Simulation summary

With PET-MAD-S 1.6 (machine-learned potential), we obtain for NaCl-type indium monoselenide a V/N of 25 A^3/atom.
With HSE06@PBE, we obtain for a sheet of CdPb₃O₄ a theoretical minimum direct energy gap of 2.734 eV.
With PBE, we obtain for ordered BaZr₀.₅Ti₀.₅O₃ (space group Amm2) (+0.5% strain applied along the [100] axis) a hole effective mass (harmonic mean over directions) of 1.354 m₀, a strain energy per atom of 0.207 meV/atom and a σ_uniaxial (tensile > 0) of 1.027 GPa.
With B3LYP, we obtain for HfO2 (space group P42/nmc) (-1.6% uniaxial strain along [100]) a theoretical minimum direct energy gap of 6.672 eV. In the lab, unstrained HfO2 (phase not stated) shows a smallest direct gap of 5.9 eV.